Computed values

## low-density amorphous InGaZnO4 (4.75 g/cm³), Ga atom (bonded to 4 O at 1.85 to 1.88 Å), pristine structure from quench run 5
r²SCAN with semicore states results
remark: such values missed their lab check; a learned potential made the glass
⁷¹Ga QCC (C_Q): 6.5 MHz

## amorphous InGaZnO_x (In/Ga/Zn molar ratio 5/1/3), Ga atom (with a share of the trapped electrons; neighbours O at 1.85, 1.89 and 1.90 Å; nearest metal In at 2.67 Å; 5.32 Å from the defect) at interstitial H (charge -1; as a hydroxyl; nearest metals Ga at 2.4 Å, In at 2.4 Å, In at 2.7 Å, Ga at 2.9 Å and In at 2.9 Å)
r²SCAN results
remark: such values missed their lab check; a learned potential made the glass; the structure isn't a minimum in HSE06; metals trap two of the electrons, and in HSE06 such forms are almost never as stable as charge +1; includes a lasting rearrangement of the glass
⁷¹Ga QCC (C_Q): 22.5 MHz
EFG asymmetry parameter η: 0.43

## amorphous Ga-Zn oxide (Ga:Zn = 1:1), Ga atom (bonded to 4 O at 1.83 to 1.87 Å) (the lower in coupling of 2 such), defect-free, quenched sample 1
HSE06 on r²SCAN geometries results
remark: such values missed their lab check; a learned potential made the glass
⁷¹Ga QCC (C_Q): -14.4 MHz

## amorphous InGaZnO_x (In/Ga/Zn molar ratio 3/1/2), Ga atom (bonded to 4 O at 1.82 to 1.88 Å), pristine structure from quench run 4
r²SCAN with semicore states results
remark: such values missed their lab check; a learned potential made the glass
⁷¹Ga QCC (C_Q): -14.9 MHz

## amorphous InGaO_x (In/Ga = 1/5), Ga atom (bonded to 4 O at 1.81 to 1.89 Å) (the lower in coupling of 2 such), pristine structure from quench run 2
LAK on r²SCAN geometries results
remark: such values missed their lab check; a learned potential made the glass
⁷¹Ga QCC (C_Q): -14.9 MHz

## amorphous In-Ga-Zn oxide (In:Ga:Zn = 1:3:6), Ga atom (bonded to 4 O at 1.80 to 1.89 Å) (the lower in coupling of 2 such), defect-free, quenched sample 2
r²SCAN results
remark: such values missed their lab check; a learned potential made the glass
⁷¹Ga QCC (C_Q): -9.8 MHz
EFG asymmetry parameter η: 0.41

## amorphous InGaZnO_x (In/Ga/Zn molar ratio 1/3/2), Ga atom (bonded to 4 O; 3.67 Å from the defect) at an O vacancy holding one H (charge -1; as H on metal; the missing O was bonded to 3 Ga; nearest metals Ga at 1.4 Å, In at 2.1 Å, Zn at 2.4 Å, Ga at 3.3 Å and Ga at 3.4 Å)
r²SCAN results
remark: such values missed their lab check; a learned potential made the glass; metals trap two of the electrons, and in HSE06 such forms are almost never as stable as charge +1
⁷¹Ga QCC (C_Q): -17.3 MHz
EFG asymmetry parameter η: 0.70

## amorphous In-Ga-Zn oxide (In:Ga:Zn = 2:3:1), Ga atom (bonded to 4 O; 3.76 Å from the defect) at interstitial H (charge -1; as H on metal; nearest metals Ga at 1.6 Å, In at 2.2 Å, Ga at 3.0 Å, Zn at 3.0 Å and Ga at 3.3 Å)
r²SCAN results
remark: such values missed their lab check; a learned potential made the glass; usually not the lowest form at this charge; includes a lasting rearrangement of the glass
⁷¹Ga QCC (C_Q): -12.5 MHz
EFG asymmetry parameter η: 0.66